PET-OMat-S (machine-learned potential) predicts that Ag3LiPt2H4 in C2 has an average volume per atom of 11.8 Å3/atom. DFT (PBE) predicts that a neutral Al vacancy (site 2 of 4) in GaAl4As4Sb in Cm (30-atom cell) has an average outward breathing displacement of the defect's nearest neighbours of -0.214 Å and a maximum atomic displacement in the host lattice of 0.490 Å. SevenNet-0 (machine-learned potential) gives a neutral Be vacancy in KBe2BO3F2 in R32 (36-atom cell, from the pure elements) a defect formation enthalpy ΔHf of 8.57 eV. TPSS predicts that neutral antisite titanium on the magnesium sublattice in MgB2TiO6 in R-3 (40-atom cell, from the pure elements) (remark: doubtful: it includes the strain energy of another functional's geometry) has a defect formation enthalpy ΔHf of 0.92 eV. RPBE gives a (100) slab of AlFeMo in I4mm (5.7 Å film) (remark: doubtful: it includes the strain energy of another functional's geometry) a surface energy of 2.52 J/m2. r2SCAN+D3(BJ) gives SrZnOS in Cmcm an average volume per atom of 17.3 Å3/atom. DFT (LDA) predicts that a (110) slab of PtCo2Fe3 in P4/mmm (3.9 Å film) has a density of electronic states g(E) within roughly 0.2 eV on either side of the Fermi level of 0.963 states/eV per atom, a degree of spin polarisation around EF of -62.53 % and a max. atomic spin moment ms of 3.054 Bohr magnetons. PBE+D3(BJ) predicts that GaSbTe3 in R3m has a cell parameter a of 4.115 Å and a lattice constant c of 29.02 Å. PET-MAD-S 1.6 (machine-learned potential) predicts that Ga2AlAs3 in I-4m2 has a shear modulus (VRH average) of 40.15 GPa, an E_VRH of 100.0 GPa, a ν_VRH of 0.245, a longitudinal acoustic velocity (polycrystalline average) of 5.013 km/s, a transverse sound velocity vt of the polycrystalline aggregate of 2.912 km/s and an elastic-constant Debye temperature TD of 338.9 K. WC predicts that a (100) surface slab of Pd2CaAs2 (about 9 Å thick (on the ordered crystal's own axes), with P for the outermost As) (remark: doubtful) has a density of electronic states g(E) within roughly 0.2 eV on either side of the Fermi level of 0.507 states/eV per atom. DFT (LDA) predicts that a (110) slab of NiRu3 in Cmc2_1 (9.0 Å film) (remark: doubtful: it includes the strain energy of another functional's geometry) has a surface energy of 3.80 J/m2. DFT (PBE) gives FeCrB8 in P2/m a formation enthalpy of -0.24 eV per atom. LAK predicts that a neutral cadmium vacancy (site 2 of 2) in ZnCd2MgO4 in R3m (32-atom cell) has a total spin moment ms of the cell of 1.995 Bohr magnetons and a max. atomic spin moment ms of 0.402 Bohr magnetons. DFT (r2SCAN) predicts that the (110) surface of Na2CdSi in F-43m (7.4 Å film) (remark: doubtful) has a density of electronic states g(E) within roughly 0.2 eV on either side of the Fermi level of 0.133 states/eV per atom. MACE-MPA-0 (machine-learned potential) gives Al3Ga2AsSb4 in R3m (remark: without LO-TO splitting) a highest-frequency Γ mode without LO–TO splitting of 291 cm⁻¹. DFT (PBEsol) predicts that a (110) surface slab of RuAl (about 8 Å thick, with Zr for the outermost Al) has a density of electronic states g(E) within roughly 0.2 eV on either side of the Fermi level of 0.746 states/eV per atom. DFT (PBEsol) predicts that a cadmium atom occupying a silver lattice site in AgNO3 in R3c (12.5% Cd) (remark: doubtful: the moment doesn't fit the electron count, so bands are partly filled on this k-mesh) has a total spin moment ms of the cell of 0.700 Bohr magnetons and a max. atomic spin moment ms of 0.038 Bohr magnetons. vdW-DF gives ordered SnS1.5Te0.5 in P3m1 a density of electronic states g(E) within roughly 0.4 eV on either side of the Fermi level of 0.244 states/eV per atom. r2SCAN+D3(BJ) predicts that a 2D slab of HfSSe in P2/m (3 layers) has a valence band maximum below the vacuum level of 6.11 eV. PET-OMat-S (machine-learned potential) gives Fe2Mn in Fmmm (remark: without LO-TO splitting) a highest-frequency Γ mode without LO–TO splitting of 278 cm⁻¹. DFT (PBEsol) gives a (010) slab of NaNO2 in Imm2 (10.8 Å film) a valence band maximum below the vacuum level of 6.21 eV. MACE-MPA-0+D3(BJ) (machine-learned potential) gives GeSi2N4 in Pm a formation enthalpy of -0.90 eV per atom. WC predicts that an aluminum atom occupying a silicon lattice site (site 1 of 2) in TiSiC2 in P3m1 (1 in 8) (remark: doubtful) has a total spin moment ms of the cell of 0.431 Bohr magnetons and a max. atomic spin moment ms of 0.048 Bohr magnetons. DFT (PBEsol) gives Cr5Te5S3 in Cm a net magnetization of 1.08 μ_B/atom.